DFT results

crystal; functional; K0 [GPa]
langbeinite-type Cs2Ni2Mo3O12; r2SCAN+U; 50